| compound | symmetry | functional | volume [Å³ per atom] |
|---|---|---|---|
| KNCO | R3m, No. 160 | BLYP | 21 |
| TiV2Ru | F-43m, No. 216 | GGA-PBEsol | 14 |
| MgLi2SiSeS3 | Cm, No. 8 | PET-OMat-S (machine-learned potential) | 21 |
| Y6As2P3Bi | C2, No. 5 | GGA-PBEsol | 24 |
| Zn3CoTe4O12 | P-1 | HSE | 12 |
| V3SeS3 | Cm, No. 8 | MACE-MPA-0 (machine-learned potential) | 16 |
| LaFeSi2 | Cmcm, No. 63 | MACE-MPA-0 (machine-learned potential) | 18 |
| KHfO3 | C2/m | GGA-PBEsol | 14 |